We ran MACE-MPA-0 (machine-learned potential) on Ru3Co4Ni (Pm, monoclinic) and found that its ΔHf is 0.16 eV atom⁻¹.
We ran WC on Fe2InGa3Se8 (C2) (spins ferromagnetic) (remark: doubtful: it includes the strain energy of another functional's geometry) and found that its ΔHf is -0.39 eV atom⁻¹.
We ran rVV10 on TiSnPt2S8 (P2/m, monoclinic) and found that its ΔHf is -0.69 eV atom⁻¹.
We ran rSCAN on Pt5SnSb (P4/mmm, tetragonal) (remark: doubtful: it includes the strain energy of another functional's geometry) and found that its ΔHf is -0.34 eV atom⁻¹.